Calculated properties

orthorhombic Zn$_{3}$N$_{2}$ [No. 69] (uniaxial strain ∥ [001]: -1.2%) was studied in MGGAC, where its density of states within about 0.2 eV of the Fermi energy equals 0.055 states/eV per atom.
Hf2TaMoGe2 [No. 26] was studied in DFT (PBEsol), where its density of states within about 0.4 eV of the Fermi energy equals 0.294 states/eV per atom.
tetragonal CuSiP$_{2}$ [No. 122] was studied in PET-OMAD-S (machine-learned potential) (remark: without LO-TO splitting), where its highest Γ-point phonon frequency equals 463 cm⁻¹.
layered perovskite Sr$_{2}$TiO$_{4}$ was studied in DSH, where its theoretical E$_{g}$ (direct) equals 5.000 eV.
monoclinic LiNaBi$_{2}$Te$_{4}$ [No. 10] was studied in r2SCAN meta-GGA, where its theoretical band gap E$_{g}$ equals 1.4 eV.
Within DFT (PBEsol), Ga7As6Sb [R3m] (+2% biaxial strain in the (0001) plane) is found to have a theoretical band gap E$_{g}$ of 0.0 eV.
tetragonal NdCuSn$_{3}$ [No. 107] was studied in PBEsol+SOC (remark: not the ground state; doubtful), where its density of states within about 0.2 eV of the Fermi energy equals 1.653 states/eV per atom.
Ru (under biaxial strain of -1.6% in the (0001) plane) was studied in DFT (PBEsol) (remark: without LO-TO splitting), where its highest Γ-point phonon frequency equals 259 cm⁻¹.
Within DFT (PBEsol), Ag6AsPS6 [R3] is found to have a hole effective mass (harmonic mean over directions) of 0.515 m₀.
orthorhombic Al$_{4}$PAs$_{3}$ [No. 38] was studied in DFT (PBEsol), where its atomic volume equals 22 Å^3/atom.
Within r2SCAN meta-GGA, monoclinic HfZr$_{2}$PdNi$_{3}$P$_{4}$ [No. 6] is found to have a theoretical band gap E$_{g}$ of 0.0 eV.
Within EAM (force field), tetragonal PtPdFe$_{3}$ [No. 107] is found to have a polycrystalline shear modulus in the Voigt-Reuss-Hill approximation of 51.68 GPa, an isotropic Young's modulus in the Voigt–Reuss–Hill (VRH) scheme of 141.4 GPa, a Voigt-Reuss-Hill Poisson ratio ν$_{VRH}$ of 0.368, a polycrystalline longitudinal sound velocity of 4.441 km s⁻¹, a transverse sound velocity v$_{t}$ of the polycrystalline aggregate of 2.029 km s⁻¹ and a Debye temperature from elastic wave velocities of 294.1 K.
trigonal Nb$_{2}$Co$_{8}$NiAl [No. 156] was studied in SevenNet-0 (machine-learned potential), where its C44 equals 9.10 GPa and its Voigt-Reuss-Hill Poisson ratio ν$_{VRH}$ equals 0.431.
trigonal Ca$_{2}$MgS$_{3}$ [No. 164] was studied in r2SCAN meta-GGA (remark: without LO-TO splitting), where its highest Γ-point phonon frequency equals 348 cm⁻¹.
Within r2SCAN+rVV10, rhombohedral Au$_{4}$Co$_{3}$IrTe$_{8}$ [No. 166] is found to have a theoretical band gap E$_{g}$ of 0.0 eV.
trigonal CsKZn$_{2}$Sb$_{2}$ [No. 164] was studied in HSE06 hybrid DFT, where its theoretical band gap E$_{g}$ equals 1.2 eV.
Co2NiAgAl4 [Pmm2] (on the lattice of Co2NiCuAl4) was studied in DFT (PBEsol), where its density of states within about 0.2 eV of the Fermi energy equals 0.434 states/eV per atom, its polycrystalline shear modulus in the Voigt-Reuss-Hill approximation equals 91.91 GPa, its isotropic Young's modulus in the Voigt–Reuss–Hill (VRH) scheme equals 241.4 GPa, its Voigt-Reuss-Hill Poisson ratio ν$_{VRH}$ equals 0.313, its polycrystalline longitudinal sound velocity equals 6.984 km s⁻¹ and its transverse sound velocity v$_{t}$ of the polycrystalline aggregate equals 3.641 km s⁻¹.
Experiment gives unstrained ZnTe (zincblende, F-43m) a hole mass of 0.68 m_e (300 K). Within GLLB-SC, hexagonal ZnTe [No. 186] (uniaxial strain ∥ [11$\bar{2}$0]: +2%, transverse dimensions constant) is found to have a hole effective mass (harmonic mean over directions) of 0.277 m₀.
Within revTPSS, trigonal HgZn$_{5}$S$_{5}$Se [No. 156] (uniaxial strain ∥ [0001]: -2.4%) is found to have a median optical transition energy of 5.950 eV, a strain energy E$_{s}$ of 5.938 meV/atom and a uniaxial stress σ (positive in tension) of -2.464 GPa.
trigonal Cd$_{2}$Al$_{2}$Se$_{3}$Te$_{2}$ [No. 164] (under biaxial strain of +3% in the (0001) plane) was studied in rev-vdW-DF2, where its strain energy E$_{s}$ equals 12.99 meV/atom and its average in-plane stress (tensile positive) equals 2.498 GPa.
rhombohedral ScIn$_{3}$S$_{6}$ [No. 148] (under biaxial strain of +1% in the (10$\bar{1}$0) plane) was studied in r2SCAN meta-GGA, where its a-axis length equals 6.542 Å, its lattice constant c equals 35.69 Å, its volumetric mass density equals 4.341 g/cm³, its ⟨d$_{NN}$⟩ equals 2.566 Å, its shortest Sc–X distance (X in the first shell) equals 2.568 Å and its longest Sc bond length in the first coordination shell equals 2.628 Å.
Within TPSS, triclinic C$_{10}$H$_{24}$Cu$_{2}$N$_{4}$O$_{8}$ [No. 2] (at 2 GPa) (remark: not the ground state) is found to have a magnetization M of 0.0 μ_B/atom.
Within DFT (PBEsol), rhombohedral ZrMnZn$_{3}$Hg [No. 160] (uniaxial strain ∥ [0001]: +2.4%, transverse dimensions constant) is found to have a ⟨d$_{NN}$⟩ of 2.654 Å, a shortest Hg–X distance (X in the first shell) of 2.631 Å and a longest Hg bond length in the first coordination shell of 3.023 Å.
trigonal In$_{4}$Pb [No. 164] was studied in DFT-LDA, where its density of states within about 0.2 eV of the Fermi energy equals 0.442 states/eV per atom.